First-principles data

| compound | space group | system | method | remark | result |
|---|---|---|---|---|---|
| gaseous CF3CH2OH | - | name: 2,2,2-trifluoroethanol | ωB97M-V//ωB97X-D3(BJ) | - | O 2p weight in the hole orbital created by vertical ionization 69 %; C 2p weight in the hole orbital created by vertical ionization 11 %; F 2p weight in the hole orbital created by vertical ionization 8 %; H 1s weight in the hole orbital created by vertical ionization 8 %; root-mean-square orbital radius r_rms of the electron removed by vertical ionization 1.4 Å |
| ZrN | Fm-3m | silver substituting for zirconium (Ag_{Zr}), rich limits set by the pure elements or spontaneous vacancies, ignoring other compounds | optB86b-vdW on r2SCAN geometries | not checked against measurements | solution energy of Ag under Zr-rich conditions, relative to bulk Ag 4.74 eV; solution energy of Ag under N-rich conditions, relative to bulk Ag 1.92 eV |
| gas-phase dissociation MoCl5(NHMe)⁻ → MoCl5⁻ + NHMe | - | - | ωB97M-V//ωB97X-D3(BJ) | not checked against measurements; far from the other functionals | 0 K dissociation energy 1.41 eV |
| loss of one Cl atom from adsorbed Ti(NH2)Cl3 to the N/Ti-terminated TiN(100) surface, leaving Ti(NH2)Cl2* and Cl* | - | - | harmonic transition-state theory on r2SCAN+rVV10//rev-vdW-DF2 | the same calculation in rev-vdW-DF2 missed its lab check on barriers | log10 k_fwd (s⁻¹) at 200 °C 0.2; log10 k_fwd (s⁻¹) at 300 °C 2.5; log10 k_fwd (s⁻¹) at 400 °C 4.1; log10 of the site-normalized backward rate constant in s⁻¹ at unit coverages, 300 °C 10.8 |
| dissociative ionization of gaseous WF3Cl2 into WF3Cl + Cl⁺ + 2 e⁻ by electron impact | - | - | ωB97M-V//ωB97X-D3(BJ) | not checked against measurements; a ground state's spin is unsure | 0 K thermochemical limit for the reaction 16.29 eV |
| amorphous In-Ga-Zn oxide (In:Ga:Zn = 2:1:1) | - | Ga atom (bonded to 4 O; 3.59 Å from the defect) at an O vacancy holding two H (charge 0; as two H on metals; the missing O was bonded to 2 Ga and 1 Zn; nearest metals Ga at 1.9 Å, Zn at 1.9 Å, Ga at 2.2 Å, Ga at 2.8 Å and In at 3.6 Å) | r2SCAN meta-GGA | such values missed their lab check; a learned potential made the glass; includes a lasting rearrangement of the glass; the sign means little, as η is near 1 | ⁷¹Ga NMR quadrupolar coupling parameter C_Q 22.5 MHz; ηQ 0.91 |
| two-atom system of uncharged Ti and Lu in free space | - | lowest electronic state found, relative to the separate atoms | scalar-relativistic r2SCAN | not checked against measurements; r2SCAN's free Ti atom has a configuration that isn't the lowest in CCSD(T) | interatomic potential at 1.6 Å 6.924 eV; interatomic potential at 1.8 Å 2.001 eV; interatomic potential at 2 Å 0.018 eV; interatomic potential at 2.2 Å -0.976 eV |
| the reaction Ir(acac)(CO)2(g) → Ir(s) + CH3C(O)CHCCH2(g) + 1/2 CO2(g) + 3/2 CO(g) + 1/2 H2O(g) | - | acac: acetylacetonate | optB88-vdW//rev-vdW-DF2 | this method missed its lab check, putting depositions too far uphill | electronic reaction energy ΔEr 2.72 eV; reaction free energy at 200 °C with each gas at 1 bar 0.61 eV; reaction free energy at 300 °C with each gas at 1 bar 0.21 eV; reaction free energy at 400 °C with each gas at 1 bar -0.18 eV |
| diamond cubic Si | Fd-3m | Ag on Si's site, charge +1, no free-carrier scattering | HSE06 (partly with r2SCAN force constants) + T-matrix and Boltzmann transport | the same calculation in r2SCAN missed its lab check on dopants that give free carriers; may not be converged in the phonon mesh; rough, as its electronic state depends on the k-points; rough, as an atom is too loosely held to be harmonic; the force constants are rough | defect concentration for a 10% reduction in lattice thermal conductivity at 300 K 6.9e+17 per cm³; defect concentration for a 50% reduction in lattice thermal conductivity at 300 K 1.5e+19 per cm³ |
| MgO | Fm-3m | germanium substituting for magnesium (Ge_{Mg}), charge 0, atom: Mg with 6 O at 2.01 to 2.11 Å, 4.3 Å from the defect | r2SCAN meta-GGA | - | ground-state q_Bader(Mg) 1.67 e; Δq_Bader(Mg) relative to the pristine bulk 0.00 e |
| pristine aluminum (111) substrate | - | surface Al atom (bonded to 6 Al, and to Cl of the adsorbate; 0.4 Å above the adsorbate-free surface's top heavy atom) beside reacted HCl (split into Cl (on Al) and H (on Al)), coverage 0.91 per nm² | r2SCAN+rVV10 | other products may be lower | d_min(Al–Al) 2.85 Å; Al-Al bond length (max) 2.86 Å; bond length between surface Al and adsorbate Cl 2.18 Å |
| vapor-phase ligand metathesis of CuCl with AlH(CH3)2 giving CuH and Al(CH3)2Cl | - | - | transition-state theory with Eckart tunneling on ωB97M-V//ωB97X-D3(BJ) | not checked against measurements; in ωB97M-V at 300 °C it's limited by collisions, so only an upper bound; overstated, as the saddle lies below the reactants; the pair may be trapped as a complex | log10 of the ratio of reaction rate to collision rate at 100 °C in the high-pressure limit 0.0; log10 of the ratio of reaction rate to collision rate at 200 °C in the high-pressure limit 0.0; log10 of the ratio of reaction rate to collision rate at 300 °C in the high-pressure limit 0.0; log10 of the ratio of reaction rate to collision rate at 400 °C in the high-pressure limit 0.0 |
| β-Si3N4(0001) with NH2 and NH coverages of 6.0 and 6.0 nm⁻² | - | band of the symmetric N-H stretch of weakly hydrogen-bonded NH2 bonded to Si (one mode per cell) at the reacting site before the step N-H* + SiH2I2 → N-SiH2I* + HI, 1.5 nm² cell | rev-vdW-DF2 | such values missed their lab check in r2SCAN+rVV10 | ω_harm 3392 1/cm |
| clean (0001) surface of ruthenium | - | reaction HfCl4 → HfCl3* + Cl* at a full inhibitor layer of C6H6 (bound by C6H6 → C6H6*; 2.5 per nm²), less one molecule per cell,, 1.57 nm² cell, gas at 10 Pa | transition-state theory on optB88-vdW//r2SCAN+rVV10 | not checked against measurements; no saddle was found; the inhibitors move aside, over an unknown barrier; the products lie above the transition state; with estimated vibrations | log10 of forward reaction events per site per second at 250 °C, disregarding the reverse reaction 4.1 |
| an adlayer of NH3 on Sc/Si-terminated ScSi(010) (axes c < a < b) | - | 1.16 nm² cell | optB88-vdW//rev-vdW-DF2 | not checked against measurements; at best metastable in rev-vdW-DF2; the program warned about an electronic state | integral adsorption energy per adsorbate at 8.6 nm⁻² (negative if bound) -0.75 eV |
| two-atom system of uncharged Be and Sr in free space | - | lowest electronic state found, the interaction energy over the bare nuclei's repulsion | scalar-relativistic r2SCAN | not checked against measurements | screening function φ(0.35 Å) 0.153; screening function φ(0.4 Å) 0.126; screening function φ(0.45 Å) 0.104; screening function φ(0.5 Å) 0.0862; screening function φ(0.6 Å) 0.0615; screening function φ(0.7 Å) 0.0457 |
| Ga dangling bond (backed by three As) with added OH near the interface of Al2O3 on In0.5Ga0.5As(110) | - | 0.8 Å into the In0.5Ga0.5As from interface 2, the lower (110) face of In0.5Ga0.5As against Al2O3 | HSE06 hybrid DFT | one site in one model; the passivant also bonds to other atoms | spin-only total magnetic moment of the supercell, charge state 0 0.00 μB |
| Al3O3N with an amorphous structure | - | one H2O molecule, at one cell's lowest site, centred 1.6 Å from the nearest atom of the undisturbed glass, closest contact H to O 1.52 Å | r2SCAN+rVV10 | not checked against measurements; a learned potential made the glass; bonds of the glass change; for the intact gas, which may also react with the glass | solution energy E_sol (gas-phase reference, negative = bound) 0.29 eV; zero-point energy correction to the solution energy 0.13 eV |
| interstitial O at the Σ3 (112)[1-10] symmetric tilt grain boundary in CsCl-type RuAl | - | 1.15 solute atoms per nm² | RPBE | not checked against measurements | minimum E_seg with respect to an equivalent bulk RuAl site (negative if bound) -0.61 eV |
| a shorted capacitor of polar (Pca21) Hf0.5Zr0.5O2 (001) between Ti-ended TiN(111) electrodes | - | 8 cation planes thick, ordered alloy, rock-salt TiN strained to fit the film, abrupt single-domain model, polarization counted from cubic fluorite, with Ti in place of all the outermost cations at its top interface, at the top electrode | r2SCAN+rVV10 | this method missed its lab check; sensitive to spin; includes any change in the interface's bonding | electron barrier change ΔΦn upon polarization switching (away from the electrode minus toward it) 0.65 eV; electron barrier change ΔΦn upon switching, scaled to the thick-film limit (polarization away from the electrode minus toward it) 0.76 eV; effective screening length 0.061 Å |
| low-density a-InGaZnO4 model with ρ = 5.53 g·cm⁻³ | - | In atom (neighbours O at 2.00, 2.08, 2.14, 2.15 and 2.65 Å; nearest metal In at 3.11 Å; 4.82 Å from the defect) at an O vacancy (charge +1; the missing O was bonded to 2 Ga and 3 Zn; nearest metals Ga at 1.6 Å, Zn at 2.3 Å, Zn at 2.4 Å, Ga at 2.4 Å and Zn at 2.4 Å) | LAK on r2SCAN geometries | not checked against measurements; a learned potential made the glass; the isotropic part lacks core polarization; this form is never the stable one in HSE06 | isotropic hyperfine interaction with the indium-115 nucleus 51.6 MHz; ¹¹⁵In hyperfine coupling tensor principal component (smallest in magnitude) 50.5 MHz; principal value of A(¹¹⁵In) with the second-largest magnitude 50.6 MHz; largest-magnitude eigenvalue of the In-115 hyperfine matrix 53.6 MHz |
| gas-phase reaction SnMe3(NHiPr) → SnMe3(NH2) + propene | - | - | CCSD(T)//PBE0-D3(BJ) | not checked against measurements | ΔH_rxn at 298 K 64.4 kJ/mol |
| F-terminated m-HfO2(-111) (18.3 F nm⁻²) | - | ligand transfer F* + SiCl4 → Cl* + SiFCl3, which hands Cl to a top Hf atom (originally bonded to 5 F and 3 O; already with 1 Cl in place of as many F), 1.31 nm² cell | RPBE//r2SCAN+rVV10 | r2SCAN+rVV10 missed its lab check on barriers; a higher saddle may lie on the way; the starting surface has a lower form; the surface is metastable, as it has a lower form | forward activation barrier starting from the adsorbed reactant 2.30 eV; energy of the TS referenced to the separated reactants 2.64 eV; reverse activation barrier relative to the adsorbed products 0.69 eV; overall energy barrier, desorption included (largest energy rise from any state to any later state) 2.64 eV |
| Pt | Fm-3m | Pt vacancy at the coherent twin boundary on (111) | RPBE on r2SCAN geometries | not checked against measurements | ΔE_seg (site adjacent to the fault plane, nearest position, negative = segregation favored) 0.059 eV; segregation energy at the lowest-energy site near the fault (negative = bound) -0.028 eV |
| an isolated pair of neutral Ca and In atoms | - | lowest electronic state found, spin-unrestricted | scalar-relativistic ωB97M-V | unlike r2SCAN's | net number of unpaired electrons at 1.2 Å 1; net number of unpaired electrons at 1.5 Å 1; net number of unpaired electrons at 2.6 Å 1 |
| gas-phase oxidative addition MoCp(CO)(NO) + CH4 → MoH(CH3)Cp(CO)(NO) | - | - | transition-state theory with Eckart tunneling on ωB97M-V//ωB97X-D3(BJ) (ωB97X-V for some structures) | this method missed its lab check on rates; may be far slower at low pressure | decadic logarithm of the reaction rate constant in cm³ per molecule per second at 100 °C in the high-pressure limit -13.7; decadic logarithm of the reaction rate constant in cm³ per molecule per second at 200 °C in the high-pressure limit -13.5; decadic logarithm of the reaction rate constant in cm³ per molecule per second at 300 °C in the high-pressure limit -13.4; decadic logarithm of the reaction rate constant in cm³ per molecule per second at 400 °C in the high-pressure limit -13.3 |
| Cl_O defect in a-In-Ga-Zn-O with a cation ratio of In:Ga:Zn = 1:1:2 | - | at an O site originally bonded to Ga at 1.88 Å, Zn at 2.02 Å, Zn at 2.07 Å, Zn at 2.08 Å, Fermi level at the conduction band minimum, against ½Cl2 and ½O2 | r2SCAN meta-GGA | a learned potential made the glass; not checked against measurements; one site in one model; may include the glass's own relaxation | defect formation energy, q = +1 1.45 eV |
| random zinc-blende Ga0.5In0.5As alloy | - | - | r2SCAN meta-GGA | - | mean Bader charge per In atom 0.84 e; mean Bader charge per Ga atom 0.77 e; mean Bader charge per As atom -0.80 e |
| H2O adsorbed on amorphous SiO2 with 4.1 F per nm² | - | coverage 0.69 per nm², intact | RPA@PBEsol//r2SCAN+rVV10 | not checked against measurements; one small patch, and a learned potential made the glass; the surface is metastable, as it has a lower form | adsorption energy (negative if bound) -0.26 eV |
| amorphous indium gallium zinc oxide with an atomic ratio of In:Ga:Zn = 2:1:2 | - | O atom (bonded to 2 In and 1 Ga; 3.06 Å from the defect) at an O vacancy holding two H (charge +2; as one H on metal and a hydroxyl; the missing O was bonded to 3 In and 1 Ga; nearest metals Ga at 1.8 Å, In at 2.3 Å, In at 2.5 Å, In at 2.5 Å and Ga at 3.6 Å) | HSE06 on r2SCAN geometries | such values missed their lab check; a learned potential made the glass | ¹⁷O quadrupolar coupling constant C_Q 6.29 MHz |
| Cu | Fm-3m | Al-F pair (Al on Cu's site and F on Cu's site), 108-site supercell, 2.97 Å apart, on lattice sites 2.53 Å apart, sharing no host neighbours | r2SCAN meta-GGA | this method missed its lab check on indium's pairs in Cu and Ag | binding energy of the complex (positive if association is favoured) 0.025 eV |
| monoclinic (P21/c) ZrO2 with Ge on 6.25% of the cation sites, with the dopants filling adjacent cation planes in turn, normal to the polar phase's b axis | - | stress-free, Zr30Ge2O64 cell | HSE06 hybrid DFT | not checked against measurements | one third of the trace of the optical dielectric tensor 4.47 |